Computed values

Compound & Space group & Functional & Remark & ω$_{max}$(Γ) [cm-1] \\
\hline
orthorhombic Ag$_{2}$Zn & Fmmm & GGA-PBEsol & without LO-TO splitting & 176 \\